DFT results

Compound  Space group  Case  Functional  Result
Cu5AlO4  P-1  -  r²SCAN  mean atomic volume 10 Å3/atom
CuAsTe  Pnma  -  HSE  calculated band gap E_g 0.0 eV
Cr5Nb2W2O18  P42nm  -  r²SCAN+U  ΔE_f -2.5 eV per atom
CdSnAs  P-3m1  start: HSE06  G0W0@HSE06 with spin-orbit coupling  G₀W₀ margin of the topological class 0.22 eV
Li2Cu2O3  P-1  -  r²SCAN  ρ_calc 4.65 g/cm3; energy above the convex hull of competing phases 28 meV atom⁻¹; cohesion energy 4.08 eV per atom
Sn2Si  P-3  -  r²SCAN  magnetic moment 0.0 μ_B/atom
BaSr2O3  P-3m1  -  r²SCAN  mean atomic volume 18 Å3/atom
K7PbBi2B15O30  R32  -  r²SCANh  magnetic moment 0.0 μ_B/atom